Calculated properties

Crystal & Symmetry & System & experiment & Theory & Remark & Result \\
\hline
hexagonal digallium trisulfide & - & biaxially strained by +2% in the (0001) plane & unstrained Ga2S3 (Cc): band gap 3.2 eV & GW (G₀W₀@PBEsol) & - & theoretical Eg^dir 3.046 eV \\
orthorhombic magnesium orthovanadate (Mg3V2O8) & Cmce & biaxially strained by +1% in the (100) plane & - & r2SCAN & - & largest O–ligand distance in the first coordination shell 1.799 Å; out-of-plane strain ε⊥ for the (100) orientation -0.657 % \\
orthorhombic AgInPdPt & Pmmm & - & - & MACE-MPA-0 (machine-learned potential) & without LO-TO splitting & highest phonon wavenumber at q = 0 (without LO–TO splitting) 164 cm^-1 \\
Lu2NbBiO8 & C2 & - & - & r2SCAN+rVV10 & - & average volume per atom 12 Å^3/atom \\